1. N2Na2Th (P-3, trigonal), P = 6 GPa: r2SCAN mean electron mass 0.97 electron masses
2. ordered Ba0.5Sr0.5TiO3 (P4/mmm, tetragonal), using the BaSrZr2O6 cell parameters: PBEsol (remark: doubtful) mean electron mass 0.65 electron masses
3. 8H-ZnS (P63mc), -2% biaxial strain in the (0001) plane: PBEsol+D3(BJ) mean electron mass 0.17 electron masses [experiment: unstrained ZnS (phase not stated): electron mass = 0.28 m_e (at Γ)]
4. ZnSiN2 (zinc silicon nitride) (P3m1, trigonal): LDA mean electron mass 0.27 electron masses
5. AlLa2LuO6 (C2/m, monoclinic), uniaxial [010] strain of -3.6%: LAK mean electron mass 1.12 electron masses
6. hexagonal dilithium peroxide, +1.5% isotropic strain within the (0001) plane: r2SCAN mean electron mass 0.90 electron masses
7. half-Heusler PtSnTi: LDA mean electron mass 0.55 electron masses
8. GeO4Ti (Pmmm, orthorhombic), uniaxial [100] strain of +1%: WC mean electron mass 0.43 electron masses
9. GeSi3O8 (C2/m): RPBE+D3 mean electron mass 0.44 electron masses
10. ordered Sc0.5Al0.5N (P4/mmm, tetragonal), biaxially strained by +1.6% in the (110) plane, cell otherwise fixed: PBEsol mean electron mass 0.21 electron masses
11. wurtzite cuprous chloride: GFN1-xTB (tight binding) mean electron mass 0.40 electron masses [experiment: CuCl (phase not stated): electron mass = 0.43 m_e (derived from exciton-electron collision model and exciton reduced mass 0.39, H-band luminescence shift)]
12. As2CdGeRb (P-1, triclinic), uniaxial [100] strain of -3.6%: LDA mean electron mass 0.33 electron masses